crystal	space group	case	method	remark	result
ZrTaNb2N4	Pmm2, orthorhombic	under biaxial strain of -2% in the (001) plane	PET-MAD-S 1.6 (machine-learned potential)	-	E_strain 15.45 meV per atom; mean in-plane normal stress in the tension-positive convention -11.69 GPa
orthorhombic LaScO3	Pnma	-2% biaxial strain in the (001) plane	PET-OMat-S (machine-learned potential)	-	E_strain 9.032 meV per atom; mean in-plane normal stress in the tension-positive convention -5.512 GPa
PtSn4	Ccce, orthorhombic	ε_[001] = +3%, uniaxial	PBEsol	doubtful: the k-mesh, or the interpolation on it, may be too coarse	E_strain 7.090 meV per atom; σ (uniaxial, tension positive) 3.343 GPa
YScInN3	I4mm, tetragonal	under biaxial strain of +3% in the (110) plane	PBE	-	E_strain 18.35 meV per atom; mean in-plane normal stress in the tension-positive convention 6.842 GPa
B4As3Sb	Cm, monoclinic	under biaxial strain of -1% in the (001) plane	AM05	-	E_strain 2.626 meV per atom; mean in-plane normal stress in the tension-positive convention -3.102 GPa
Cd3S2Te	P3m1, trigonal	under biaxial strain of -3% in the (0001) plane	Stillinger-Weber (force field)	-	E_strain 18.56 meV per atom; mean in-plane normal stress in the tension-positive convention -3.879 GPa
body-centered cubic Nb	-	(001) in-plane biaxial strain of +1.5%, no out-of-plane cell relaxation	EAM (force field)	-	E_strain 8.493 meV per atom; mean in-plane normal stress in the tension-positive convention 4.780 GPa
anti-CdI2-type Ti2O	P-3m1, trigonal	under biaxial strain of +0.5% in the (0001) plane	PET-MAD-S 1.6 (machine-learned potential)	-	E_strain 0.615 meV per atom; mean in-plane normal stress in the tension-positive convention 1.603 GPa
perovskite-type RbNbO3	Amm2	+2.4% uniaxial strain along [001]	PBEsol	-	E_strain 2.843 meV per atom; σ (uniaxial, tension positive) 2.974 GPa
Co4GeSi3	P21, monoclinic	ε_[010] = +3.6%, uniaxial	SevenNet-l3i5 (machine-learned potential)	-	E_strain 8.213 meV per atom; σ (uniaxial, tension positive) 6.135 GPa
MnCo3	P4/mmm, tetragonal	(001) in-plane biaxial strain of +2%, no out-of-plane cell relaxation	MACE-MPA-0 (machine-learned potential)	-	E_strain 9.165 meV per atom; mean in-plane normal stress in the tension-positive convention 6.187 GPa
CaF2	Fm-3m, cubic	(001) in-plane biaxial strain of -3%, no out-of-plane cell relaxation	PBE+D3(BJ)	-	E_strain 17.07 meV per atom; mean in-plane normal stress in the tension-positive convention -7.031 GPa
zinc-blende SiGe	-	ε_[111] = -2%, uniaxial	Tersoff (force field)	-	E_strain 4.455 meV per atom; σ (uniaxial, tension positive) -3.359 GPa
shandite Ni3Pb2S2	-	under biaxial strain of -2% in the (0001) plane	AM05+U	-	E_strain 5.625 meV per atom; mean in-plane normal stress in the tension-positive convention -2.639 GPa
Al2PAs	Cm	+0.5% uniaxial strain along [100]	MACE-MPA-0+D3(BJ) (machine-learned potential)	-	E_strain 0.224 meV per atom; σ (uniaxial, tension positive) 0.668 GPa
Ba2SrTi3O9	P4/mmm	-4.5% uniaxial strain along [100], other dimensions held	PBEsol	-	E_strain 30.54 meV per atom; σ (uniaxial, tension positive) -18.64 GPa
InGaAl4N6	Cm, monoclinic	under biaxial strain of -0.8% in the (100) plane	PBEsol	-	E_strain 1.617 meV per atom; mean in-plane normal stress in the tension-positive convention -2.743 GPa
LiOsO3	R-3c	-1.5% biaxial strain in the (0001) plane	PET-OMAD-S (machine-learned potential)	-	E_strain 3.908 meV per atom; mean in-plane normal stress in the tension-positive convention -4.379 GPa
WO3	Cmcm, orthorhombic	(010) in-plane biaxial strain of +2.4%, no out-of-plane cell relaxation	vdW-DF-cx	-	E_strain 21.59 meV per atom; mean in-plane normal stress in the tension-positive convention 9.635 GPa
InGaSSe	-	ultrathin sheet, +4.8% in-plane uniaxial strain perpendicular to the shortest lattice vector	PBE	-	E_strain 10.98 meV per atom; 2D uniaxial stress σ (positive in tension) 2.381 N/m
CuZn4	C2/m, monoclinic	ε_[100] = +2%, uniaxial	MACE-MPA-0 (machine-learned potential)	-	E_strain 1.484 meV per atom; σ (uniaxial, tension positive) 1.716 GPa
scheelite ZrGeO4	-	under biaxial strain of +1.2% in the (110) plane	PET-MAD-S 1.6 (machine-learned potential)	-	E_strain 3.391 meV per atom; mean in-plane normal stress in the tension-positive convention 4.256 GPa
Ba2GaTaO6	P4/mmm, tetragonal	under biaxial strain of +2.4% in the (100) plane	MACE-MPA-0 (machine-learned potential)	-	E_strain 11.92 meV per atom; mean in-plane normal stress in the tension-positive convention 5.495 GPa
Mo2Ru3Ag3	Amm2, orthorhombic	+3.6% shear deformation between [001] and [010]	MACE-MPA-0 (machine-learned potential)	-	E_strain 2.297 meV per atom; shear stress component 1.384 GPa
Ge9Si	R3m, rhombohedral	(0001) in-plane biaxial strain of -3.6%, no out-of-plane cell relaxation	PBEsol	-	E_strain 36.40 meV per atom; mean in-plane normal stress in the tension-positive convention -7.863 GPa
CdSnSb2	P3m1, trigonal	+3% [0001] uniaxial strain, lateral dimensions fixed	SevenNet-0 (machine-learned potential)	-	E_strain 4.814 meV per atom; σ (uniaxial, tension positive) 1.426 GPa
Ag2Cu3InSn2	Pm, monoclinic	(100) in-plane biaxial strain of +2%, no out-of-plane cell relaxation	PET-OMAD-S (machine-learned potential)	-	E_strain 7.229 meV per atom; mean in-plane normal stress in the tension-positive convention 3.119 GPa
LaGaO3	Imma, orthorhombic	under biaxial strain of -0.8% in the (010) plane	PET-MAD-S 1.6 (machine-learned potential)	-	E_strain 1.516 meV per atom; mean in-plane normal stress in the tension-positive convention -2.593 GPa
413 MAX phase Ti4AlN3	-	+3% [0001] uniaxial strain, lateral dimensions fixed	GFN1-xTB (tight binding)	-	E_strain 7.287 meV per atom; σ (uniaxial, tension positive) 7.135 GPa
vacancy-ordered double perovskite Cs2SnCl6	-	under biaxial strain of -0.75% in the (001) plane	r2SCAN	-	E_strain 0.381 meV per atom; mean in-plane normal stress in the tension-positive convention -0.155 GPa
rock-salt TiN	Fm-3m	+2.4% biaxial strain in the (111) plane	GFN1-xTB (tight binding)	-	E_strain 13.20 meV per atom; mean in-plane normal stress in the tension-positive convention 8.625 GPa
Hg4SSe3	P3m1, trigonal	(0001) in-plane biaxial strain of +2.4%, no out-of-plane cell relaxation	r2SCAN	-	E_strain 11.14 meV per atom; mean in-plane normal stress in the tension-positive convention 2.492 GPa